Simulation summary

ordered Mg0.5Zn0.5Br2 (No. 12)
functional: r2SCAN+rVV10
mean Bader basin volume (Mg): 5.8 Å³
mean Bader basin volume (Zn): 11.4 Å³
mean Bader basin volume (Br): 34.2 Å³

Tl3PaPu3S8 (No. 166)
functional: r2SCAN+rVV10
mean Bader basin volume (Tl): 31.5 Å³
mean Bader basin volume (Pa): 19.8 Å³
mean Bader basin volume (Pu): 20.8 Å³
mean Bader basin volume (S): 30.3 Å³

CaMgAu4 (C2/m)
functional: r²SCAN
mean Bader basin volume (Ca): 12.6 Å³
mean Bader basin volume (Mg): 5.7 Å³
mean Bader basin volume (Au): 25.0 Å³

C10H16CoN2O4S4 (No. 14)
functional: r2SCAN+rVV10
mean Bader basin volume (N): 9.4 Å³
mean Bader basin volume (H): 5.9 Å³
mean Bader basin volume (Co): 9.6 Å³
mean Bader basin volume (C): 10.0 Å³
mean Bader basin volume (O): 13.4 Å³
mean Bader basin volume (S): 26.6 Å³

La3CuZn3 (No. 44)
functional: r²SCAN
mean Bader basin volume (La): 26.3 Å³
mean Bader basin volume (Cu): 20.7 Å³
mean Bader basin volume (Zn): 24.1 Å³

Sc2CuAl (No. 225)
functional: r²SCAN
mean Bader basin volume (Sc): 12.2 Å³
mean Bader basin volume (Cu): 22.6 Å³
mean Bader basin volume (Al): 27.0 Å³

OsTe2 (No. 58)
functional: r²SCAN
mean Bader basin volume (Os): 19.9 Å³
mean Bader basin volume (Te): 24.9 Å³

ZnAu2O4 (No. 141)
functional: r²SCAN
mean Bader basin volume (Zn): 11.4 Å³
mean Bader basin volume (Au): 17.0 Å³
mean Bader basin volume (O): 13.4 Å³

Pu2CuSi2 (No. 12)
functional: r²SCAN
mean Bader basin volume (Pu): 21.8 Å³
mean Bader basin volume (Cu): 14.7 Å³
mean Bader basin volume (Si): 19.8 Å³

Y3ScIn12 (No. 123)
functional: r²SCAN
mean Bader basin volume (Y): 17.2 Å³
mean Bader basin volume (Sc): 13.4 Å³
mean Bader basin volume (In): 26.7 Å³

Ga2PoSe2 (No. 109)
functional: r2SCAN+rVV10
mean Bader basin volume (Ga): 16.0 Å³
mean Bader basin volume (Po): 48.0 Å³
mean Bader basin volume (Se): 31.7 Å³

Hf5PtZn4 (No. 123)
functional: r²SCAN
mean Bader basin volume (Hf): 15.9 Å³
mean Bader basin volume (Pt): 23.8 Å³
mean Bader basin volume (Zn): 18.6 Å³